Simulation summary

r2SCAN+rVV10 run on trigonal LaRuBiO6 (space group #149) (remark: doubtful) finished: direction-averaged hole mass mh (harmonic mean) = 1.735 mₑ